{"formula": "Mn4GaAl", "sg": "Cmmm", "xc": "HISS", "calculated band gap [eV]": 0.00}
{"formula": "Sc3Zn2Ga", "sg": "P4/mmm, #123", "case": "(110)-oriented surface, slab thickness = 9.3 Å", "xc": "HSEsol", "calculated band gap [eV]": 0.00}
{"formula": "PtCu2Ag3", "sg": "Cm, #8", "xc": "EAM (force field)", "remark": "doubtful: it relaxed to a cell whose proportions differ from the given one's by over 8%", "isotropic aggregate V_S [km/s]": 1.794, "Debye temperature (elastic) [K]": 244.8}
{"formula": "Co2AlSi", "case": "thin film exposing the (110) face, ~8 Å thick, indexed on the ordered crystal's axes, outermost Al replaced by In", "xc": "vdW-DF-C09", "DOS near E_F (about ±0.2 eV) [states/eV per atom]": 0.797}
{"formula": "Al5P4Sb", "sg": "I-4", "xc": "SevenNet-0 (machine-learned potential)", "compression modulus [GPa]": 84}
{"formula": "CaZrIr4Si4", "sg": "P4/mmm, #123", "case": "substitutional Pd impurity at the Ir site, 1 out of 12", "xc": "HSE", "DOS near E_F (about ±0.4 eV) [states/eV per atom]": 0.230}
{"formula": "In2Al2Se3Te", "sg": "Pm, #6", "xc": "AK13", "remark": "doubtful", "electron effective mass m* [m_e]": 0.49}
{"formula": "In3Ga2P4Sb", "sg": "R3m, #160", "case": "(11-20)-oriented surface, slab thickness = 6.2 Å", "xc": "vdW-DF3-opt2", "electron affinity (EA) [eV]": 4.81}